* ScPd₃(111) [Pm3̄m]/Sr₃V₂O₈(0001) [R3̄m]: r²SCAN+rVV10 shortest interatomic distance across the interface 2.33 Å, potential step due to the interface dipole 3.73 eV
* Mo₂GaC(0001) [P6₃/mmc]/CoCr₂O₄(111) [Fd3̄m]: r²SCAN+rVV10 shortest interatomic distance across the interface 2.03 Å, potential step due to the interface dipole 0.326 eV
* Pm-3m YMg(100) on I4/mmm Sr2TiO4(001): r²SCAN+rVV10 shortest interatomic distance across the interface 2.16 Å, potential step due to the interface dipole 1.76 eV
* PbF₂(111) [Fm3̄m]/BeO(112̄0) [P6₃mc]: r²SCAN+rVV10 work of separation (WoS) 0.954 J m-2, shortest interatomic distance across the interface 1.60 Å, potential step due to the interface dipole -1.03 eV
* Al(110) [Fm3̄m]/Si₃Ge(112) [P4̄m2] [diamond structure (110)] stack, coincidence cell 4: r²SCAN+rVV10 with HSE06 band edges (remark: this method failed a lab check: a barrier's change between two metals on one substrate) Schottky barrier to the conduction band 0.477 eV, Schottky barrier to the valence band 0.347 eV
* KMgH₃(110) [Pm3̄m]/NaCl(100) [Fm3̄m], coincidence cell 2: r²SCAN+rVV10 work of separation (WoS) 0.345 J m-2, shortest interatomic distance across the interface 2.22 Å, potential step due to the interface dipole 0.322 eV
* Pnma LaYO3(100) on I-42d AgInSe2(110): r²SCAN+rVV10 with HSE06 band edges VBM of LaYO₃ relative to AgInSe₂ -1.69 eV, CBM of LaYO₃ relative to AgInSe₂ 3.78 eV
* Ta-ended TaN(0001) (tungsten carbide structure)–NiAl(110) interface: r²SCAN+rVV10 interfacial cleavage energy 4.67 J m-2, work of adhesion (limited to the metal's work of cohesion) 4.00 J m-2, equilibrium contact angle 0 deg, equilibrium interface separation d_eq 2.26 Å